According to harmonic transition-state theory on RPBE//rev-vdW-DF2, the reaction RuF5* + Al* → RuF4* + AlF* on Ru(0001) precovered with 13.8 Al per nm² (1.02 nm² cell) (remark: an adsorbed state may be short-lived; it may split as it lands; the surface itself rearranges; the barrier may be too high, as the path starts above the reactants' lowest state; may be too fast, as any rise to the separated fragments isn't counted; further bonds break past the saddle) has a log10 of the forward rate constant in s⁻¹ at 200 °C, per site at unit coverages of -2.3, a log10 of the forward rate constant in s⁻¹ at 300 °C, per site at unit coverages of 0.4 and a log10 of the forward rate constant in s⁻¹ at 400 °C, per site at unit coverages of 2.4. According to harmonic transition-state theory on RPBE//rev-vdW-DF2, the reaction RhCp(CO)2* + O* → Rh(cyclo[CCHCHCHCH])(CO)2* + OH* on Rh(211) precovered with 7.9 O per nm² (1.78 nm² cell) (remark: the layer rearranges into a higher form than its reference, and a lower one may exist; an adsorbate's ring lies on the surface, and has nearly left its metal; the barrier may be too high, as the path starts above the reactants' lowest state; may be too fast, as any rise to the separated fragments isn't counted) has a log10 of the forward rate constant in s⁻¹ at 200 °C, per site at unit coverages of -5.5, a log10 of the forward rate constant in s⁻¹ at 300 °C, per site at unit coverages of -2.2 and a log10 of the forward rate constant in s⁻¹ at 400 °C, per site at unit coverages of 0.1. At the harmonic transition-state theory on RPBE//rev-vdW-DF2 level, CCHCHC* dissociation to 2 CHC* on Ir(100) shows a log10 k_f(200 °C) in s⁻¹ of -0.6, a log10 k_f(300 °C) in s⁻¹ of 1.8, a log10 k_f(400 °C) in s⁻¹ of 3.5 and a log10 of the backward rate constant in site⁻¹ s⁻¹ at 300 °C and unit coverages of -1.6. At the harmonic transition-state theory on r²SCAN+rVV10//rev-vdW-DF2 level, the reaction of adsorbed H2 with adsorbed F to give adsorbed HF and adsorbed H on Mo(321) pre-covered with 10.8 F atoms per nm² (1.11 nm² cell) (remark: the same calculation in rev-vdW-DF2 missed its lab check on clean surfaces' barriers) shows a log10 of the forward rate constant in s⁻¹ at 200 °C, per site at unit coverages of 0.9, a log10 of the forward rate constant in s⁻¹ at 300 °C, per site at unit coverages of 2.5, a log10 of the forward rate constant in s⁻¹ at 400 °C, per site at unit coverages of 3.6 and a log10 of the backward rate constant in site⁻¹ s⁻¹ at 300 °C and unit coverages of 7.1.